Computed values

Compound; Case; Theory; Remark; ΔE_seg (reference: most stable solute site in bulk Cu, negative = segregation favored) [eV]
As diffusion along the Σ5 (310)[001] symmetric tilt grain boundary in fcc Cu; -; DFT-r2SCAN; this method missed its lab check; -0.65
O diffusion along the Cu(111)/N-terminated TiN(111) coincidence interface; domain-matched at 4:3 surface unit cells, 30° twist, TiN carrying strains of -2.4% and -2.4%; RPBE; "the same calculation in r2SCAN missed its lab check; an idealized interface"; -0.47